crystal & case & functional & remark & Ga 1s binding energy shift in the initial-state approximation, relative to the Ga mean in the pristine film [eV] & Ga 1s BE shift (initial state only, same atom, defective minus pristine) [eV] \\
\hline
a-InGaZnO$_4$ (cooling rate 3 K/ps) & Ga atom (bonded to 4 O; 4.00 Å from the defect) at an O vacancy holding one H (charge -1; as H on metal; the missing O was bonded to 2 In and 1 Ga; nearest metals Ga at 1.5 Å, In at 1.8 Å, In at 2.3 Å, Zn at 3.1 Å and Zn at 3.2 Å) & r²SCAN & not checked against measurements; a learned potential made the glass; it may ionize in a larger cell; metals trap two of the electrons, and in HSE06 such forms are almost never as stable as charge +1; without the cell's charged background, about 0.2 eV higher per unit of positive charge; with the core hole its sign may differ & -0.41 & -0.08 \\